PtAg3 [P4/mmm] / TPSS / ΔH_f: 0.0 eV atom⁻¹
orthorhombic Pb2Sn2S3Te [Pmmm, orthorhombic] / HSE06 / ΔH_f: -0.4 eV atom⁻¹
rhombohedral RbIrS2 [R-3m, rhombohedral] / PBEsol / ΔH_f: -0.8 eV atom⁻¹
LaPd2Al3 [P6/mmm] / PBEsol / ΔH_f: -0.8 eV atom⁻¹